First-principles data

When ZrSrO₃ (space group R3̄c) is calculated with r2SCAN, the net magnetic moment is 0.00 μB per atom.

When CeSi5 (space group Immm) is calculated with phonons alone in PBEsol, at 300 K, the mean free path of electrons at 300 K is 8.3 nm.

We ran r2SCAN on In₂Cd₇Te₁₀ (space group C2) and found that its electronic permittivity by r2SCAN is 7.80.

We ran r2SCAN+D4 on Cu2ZrCl6 (space group P-3) and found that its formation energy is -1.46 eV per atom.

We ran r2SCAN+D4 on Bi₂YO₃Cl₃ (space group Pmmn) and found that its density is 6.63 g/cm³ and its energy above competing phases is 0 meV/atom.

When Chevrel-phase Mo₆PbS₈ is calculated with r2SCAN, from the Fermi surface, the mean plasma frequency is 1.21 eV.

When PbBa₇Cl₁₆ (space group Pm) is calculated with r2SCAN+rVV10, the volume is 28.5 Å³ per atom.

We ran PBEsol with the coupling to phonons on PdOsV₆ (space group Pm3̄) and found that its Sommerfeld coefficient γ is 15.19 mJ/(mol K²).